low-density non-crystalline InGaZnO4 (mass density 5.24 g/cm³), In atom (bonded to 6 O at 2.15 to 2.53 Å), pristine structure from quench run 8 | r2SCAN with semicore states (remark: such values missed their lab check, which had only other elements; a learned potential made the glass) | C_Q (e²qQ/h) of ¹¹⁵In 240 MHz